Calculated properties

Task: estimate the r2SCAN result for Np2Ni3As4 (space group Pm).
Answer: formation enthalpy -0.80 eV per atom

Q: What does r2SCAN+rVV10 give for NaSnF3 (space group R-3)?
A: The formation enthalpy is -2.65 eV per atom.

Q: What does r2SCAN give for PrNiP2 (space group I-4m2)?
A: The formation enthalpy is -1.09 eV per atom.

Q: What does r2SCAN+rVV10 give for Tl2Ag2SiS4 (space group Ibam)?
A: The formation enthalpy is -0.52 eV per atom.

Task: estimate the HSE06+D3 result for CuAu-ordered CuAlS2.
Answer: formation enthalpy -0.95 eV per atom

Task: estimate the r2SCAN+rVV10 result for GdOCl (space group Pmmn).
Answer: formation enthalpy -3.32 eV per atom
When GdOCl (P4/nmm) is measured, the formation enthalpy is -979 kJ/mol (298 K).

Q: What does PBEsol give for RbNaZrF6 (space group P3m1)?
A: The formation enthalpy is -3.33 eV per atom.

Task: estimate the r2SCAN result for NbFeB (space group P-62m).
Answer: formation enthalpy -0.51 eV per atom

Task: estimate the r2SCAN result for OsPS (space group P21/c).
Answer: formation enthalpy -0.57 eV per atom

Task: estimate the r2SCAN result for BaNi2Si2 (space group I4/mmm).
Answer: formation enthalpy -0.52 eV per atom

Task: estimate the r2SCAN result for Na3NO4 (space group P21).
Answer: formation enthalpy -1.12 eV per atom

Task: estimate the r2SCAN+rVV10 result for KLu4Au5 (space group P4/mmm).
Answer: formation enthalpy -0.77 eV per atom